Y4As2Se3 in Cc by r2SCAN+rVV10 => mean atomic volume 26.8 Å³/atom